We ran PBEsol on HSE06 geometries on a potassium-for-aluminum substitution in 2H-AlN (charge -1, spin 1/2, about Cs symmetry, nucleus: Al with 4 N at 1.88 to 1.90 Å, 3.2 Å from the atom with the most spin, mean of 2 alike) (remark: the isotropic part lacks core polarization) and found that its ²⁷Al isotropic hyperfine coupling constant is 0.96 MHz and its ²⁷Al dipolar hyperfine coupling b (A∥ = a_iso + 2b) is 0.44 MHz.
When a near-interface V_O–H defect in the o-Hf0.5Zr0.5O2(100)/a-SiO2 stack (1.9 Å into the amorphous SiO2 from interface 1) is calculated with TASK (remark: one site in one model; the passivant doesn't stay bonded at the defect; a nearby site is lower; a lower state of another sort isn't counted; the same calculation in HSE06 missed its lab check), the trap energy above the o-Hf0.5Zr0.5O2 valence band maximum, +3/+1 transition is 1.23 eV.
When the complex formed by a gallium-for-tin substitution and a zinc-for-tin substitution in rutile O2Sn (charge -2, spin 1/2, about Cs symmetry) is calculated with r²SCAN on HSE06 geometries, the total spin population on the Ga atoms is -0.01 electrons, the total spin population on the O atoms is 1.02 electrons, the total spin population on the Sn atoms is -0.01 electrons and the total spin population on the Zn atoms is 0.00 electrons.
When the complex formed by a hafnium-for-zirconium substitution and a silicon-for-zirconium substitution in monoclinic O2Zr (charge -1, spin 1/2, about C1 symmetry, nucleus: Si with 3 O at 1.66 to 1.69 Å, part of the defect and with the most spin) is calculated with DD-PBE0 on HSE06 geometries (remark: the isotropic part lacks core polarization), the ²⁹Si a_iso is -1624 MHz and the anisotropic part b of the silicon-29 hyperfine interaction (where A∥ = a + 2b) is -59.9 MHz.
When subsurface interstitial P under the Si-terminated tetragonal WSi2(112) surface (1.2 P atoms/nm², most stable site up to 2.15 Å deep) is calculated with rev-vdW-DF2 (remark: a host atom moved far off its site; metastable, as a structure with a displaced host atom lies over 1 eV lower), the ν_min(P) (lowest of 3 modes, fixed host) is 313 cm⁻¹, the middle of the three vibrational frequencies of P (host atoms fixed) is 353 cm⁻¹ and the highest of the three vibrational frequencies of P (host atoms fixed) is 477 cm⁻¹.
When the complex formed by an aluminum-for-zirconium substitution and an yttrium-for-hafnium substitution in HfO4Zr (No. 7) (an ordered alloy, in its lowest form at each charge) is calculated with r²SCAN (remark: not checked against measurements), the relaxation volume ΔV_rel of the -2 charge state, Fermi energy at the valence band edge is 5.3 Å^3, the Ω_rel for q = -2 with EF at the conduction-band minimum is 1.2 Å^3, the rate of change of the formation energy with equibiaxial tensile strain in (001), charge -2, Fermi level at the top of the valence band is -69 meV/% and the slope of defect formation energy vs. tensile strain, uniaxial stress along [100], charge -2, Fermi level at the valence band edge is -4 meV/%.
When an isolated system of two neutral lutetium atoms (lowest electronic state found, relative to the separate atoms) is calculated with scalar-relativistic ωB97M-V (remark: not checked against measurements), the pair potential V(r) at r = 2.6 Å is -0.716 eV.
When Ta at the Σ9 (221)[1-10] symmetric tilt grain boundary in fcc Rh (one solute atom per 0.87 nm²) is calculated with r²SCAN (remark: this method missed its lab check), the segregation energy at the most stable site, relative to a substitutional site in bulk Rh (negative = favorable segregation) is -0.21 eV.
When interstitial H near the interface of SiO2 on 4H-SiC(1-100) (5.6 Å into the amorphous SiO2 from interface 2, bonded to 1 O at charge +1, bonded to 1 O at charge -1) is calculated with HISS (remark: one site in one model; includes a wider rearrangement of the stack; its rebonding leaves an atom further out short of a bond; involves a charge that breaks a bond of the interface's own; the H stays a proton, with its electrons on the stack's own atoms; not converged with the cell's size; its depth differs with its charge; the same calculation in HSE06 missed its lab check), the spacing of the (q/q−1) and (q+1/q) charge transition levels, U_eff = ε(q/q−1) − ε(q+1/q), at q = 0 is -3.32 eV.
When a single Sb adatom at a close-packed step of Pt(100) is calculated with transition-state theory on PBEsol with r²SCAN+rVV10's prefactor (remark: the same calculation in r2SCAN+rVV10 missed its lab check on barriers), the hopping rate per path along the step edge, at its foot, at 25 °C is 46 s⁻¹, the hopping rate per path along the step edge, at its foot, at 100 °C is 6900 s⁻¹, the hopping rate per path along the step edge, at its foot, at 250 °C is 2.1e+06 s⁻¹ and the hopping rate per path along the step edge, at its foot, at 400 °C is 4.9e+07 s⁻¹.
We ran rev-vdW-DF2 on EtOH adsorbed on bare tetragonal W2N(001), of the β-Mo2N type (coverage 0.68 per nm², intact) (remark: the same calculation in r2SCAN+rVV10 missed its lab check; the surface is metastable, as it has a lower form) and found that its ΔE_ads (negative means binding) is -1.19 eV.
When the reaction Mo(CH2CHCH2)Cp(CO)2* + O* → Mo(cyclo[CCHCHCHCH])(CH2CHCH2)(CO)2* + OH* on Mo(110) precovered with 4.6 O per nm² (1.75 nm² cell) is calculated with r²SCAN+rVV10//rev-vdW-DF2 (remark: the same calculation in rev-vdW-DF2 missed its lab check on clean surfaces' barriers; the barrier may be too high, as the path starts above the reactants' lowest state; the clean surface's cell may differ in width), the transition-state destabilisation relative to the clean surface, both energies referenced to the gas (positive = less stable) is 0.96 eV.
We ran HISS on S_O near the a-Al2O3/monolayer MoS2 interface (3.6 Å into the amorphous Al2O3 from interface 1, at a site bonded to 3 Al) (remark: one site in one model; a metastable level in HSE06; includes a wider rearrangement of the stack; not converged with the cell's size; the same calculation in HSE06 missed its lab check) and found that its Et − EV (+2/+1, ML MoS2) is 1.28 eV.
We ran HSE06 on r²SCAN geometries on an O atom (bonded to 4 Zn; 3.13 Å from the defect) at an O vacancy (charge 0; the missing O was bonded to 1 In and 3 Zn; nearest metals Zn at 1.3 Å, Zn at 1.5 Å, Zn at 2.1 Å, In at 2.6 Å and In at 3.4 Å) in amorphous InZnO_x (In/Zn = 1/5) (remark: such values missed their lab check; a learned potential made the glass; includes a lasting rearrangement of the glass) and found that its ¹⁷O quadrupolar coupling constant C_Q is -3.63 MHz.
We ran RPBE//rev-vdW-DF2 on MoO2Br2 adsorbed on the I-precovered (5.6 nm⁻²), Si-terminated (112) surface of tetragonal MoSi2 (1.24 nm² cell) (remark: the same calculation in rev-vdW-DF2 missed its lab check on clean surfaces; the surface itself rearranges; the layer rearranges into a higher form than its reference, and a lower one may exist; the search may have missed a lower arrangement of the layer) and found that its binding energy to the surface (negative if bound) is 0.52 eV.
When gaseous SiF3(NH3) (name: amminetrifluorosilicon) is calculated with binary-encounter-Bethe (BEB) theory on Hartree-Fock orbitals with an ωB97M-V threshold (remark: this method missed its lab check), the peak electron-impact total ionization cross section (TICS) is 8.06 Å².
When gaseous NbCl4(OSiMe3) (name: tetrachloro(trimethylsiloxo)niobium) is calculated with ωB97X-D3(BJ), the max. bond angle Cl-Nb-O is 113 deg.
We ran ωB97M-V/SMD//B3LYP-D4 with no outer waters on the reaction of [TaO(C6H4O2)(OH)2(H2O)]⁻ with C6H6O2 in water to give [Ta(C6H4O2)2(OH)2]⁻ and 2 H2O (ligand, in any protonation state: catecholate) (remark: not checked against measurements, and ωB97M-V/SMD's mean absolute error on binding constants is 9.3 log units) and found that its logarithm of the equilibrium constant (log_10 K) at 25 °C is 7.5 and its standard reaction free energy ΔG° at 25 °C is -42.9 kJ/mol.
We ran TASK on S replacing N near the interface of Si3N4 on the polar GaN surfaces (3.9 Å into the GaN from interface 1, the Ga face, (0001), of GaN against Si3N4) (remark: one site in one model; shallow levels aren't counted) and found that its stable charge state q for EF anywhere in the GaN band gap is 1 e.
When a Cl atom (in Cl3Si; bonded to Si; one of 6 alike) of the adsorbed product of the step Si2Cl6 → SiCl3* + SiCl3* (SiCl3 = trichlorosilyl) on p(2×2) asymmetric-dimer reconstruction of clean Ge(100) (coverage 0.78 per nm²) is calculated with r²SCAN on r²SCAN+rVV10 geometries (remark: the product may have lower forms), the ground-state q_Bader(Cl) is -0.76 e, the final-state partial charge on Cl from Bader analysis, including the charge of the core hole is -0.03 e, the increase in the adsorbate's Bader electron population with the core hole (an overestimate of the charge transfer) is 0.29 and the initial-state Cl 2p3/2 CLS range over like atoms (max − min) is 0.22 eV.
When a Zr atom (in a molecule with no bond to the surface; bonded to 3 N and 5 C) of intact adsorbed ZrCp(NMe2)3 on α-cristobalite SiO2(101) with 2.4 OSiMe3 and 2.4 OH per nm² (coverage 0.61 per nm²) is calculated with HSE06 ΔSCF on r²SCAN+rVV10 geometries (remark: its lab check passed, but had no case like this; one of several forms of this termination; its calibration, in a metal, may not carry over; less sure for a transition metal in a compound), the binding energy Eb of the zirconium 3d5/2 level with respect to the vacuum level of the surface without adsorbates (calibrated to one measured line) is 184.67 eV.
We ran LC-ωPBE-D3(BJ)/SMD//B3LYP-D4 on aqueous Ge-Si scission with the HF/H3O⁺ pair as the etchant (Ge(OH)3-SiH3 cluster for SiGe) (3 further explicit waters, etchant at 1 mol/L, its parts already together, associative path) (remark: this method missed its lab check; the change with temperature is unreliable; ωB97M-V's barriers for Ge and SiGe are far above those from measured etch rates) and found that its log10 of the per-bond transition state theory rate in s⁻¹ at 80 °C with 1 M preformed etchant complex is -19.3.
We ran ωB97M-V//ωB97X-D3(BJ) on the encounter complex for gas-phase conversion of Ga(CH3)3 and SiCl(CH3)3 into Ga(CH3)2Cl and Si(CH3)4 by ligand exchange (singlet) (remark: not checked against measurements) and found that its ΔH(298 K) relative to separated reactants is -26.7 kJ/mol.
When the complex formed by a chlorine-for-carbon substitution and interstitial fluorine in 4H-CSi (on the hexagonal site of C, net spin 1 μB at charge +1 and 0 μB at charge 0) is calculated with HSE06 (remark: such values missed their lab check), the spectral width of the emission at T = 0 K (h⁺ capture, initial q = 0) is 0.44 eV.